Computed values

We ran HSE on lanthanum zirconium oxide pyrochlore and found that its calculated bandgap is 5.65 eV.
When zincochromite (zinc chromite) is calculated with r2SCAN+D3, the polycrystalline shear modulus G is 75.5 GPa, the polycrystalline elastic modulus E is 202 GPa, the isotropic Poisson ratio ν is 0.335, the stiffness matrix element C11 is 282 GPa, the stiffness matrix element C12 is 165 GPa and the stiffness matrix element C13 is 165 GPa.